- monoclinic hafnium dioxide, hafnium-site tin complexed with oxygen-site carbon, charge -1, spin 1/2, on the O site with 4 Hf at a mean 2.20 Å, about C1 symmetry, nucleus: Hf with 6 O at 2.03 to 2.28 Å and 1 C at 2.24 Å, 2.24 Å from the atom with the most spin: HSE (remark: this charge is never the stable one; the isotropic part lacks core polarization) ¹⁷⁷Hf Fermi contact hyperfine interaction 65.4 MHz, ¹⁷⁷Hf dipolar HFC A_dip (A∥ = A_iso + 2A_dip) 8.06 MHz